At the rev-vdW-DF2//r2SCAN+rVV10 level, the reaction MoO2Cl2 → MoOCl2* + O* on (2×1)-O/Mo(110) with 1/2 ML of O at 3-fold sites (1.12 nm² cell) (remark: r2SCAN+rVV10 missed its lab check on barriers; a bond of the adsorbed molecule is much longer than in the gas; a higher saddle may lie on the way) shows a reaction barrier from the adsorbed state of 0.29 eV.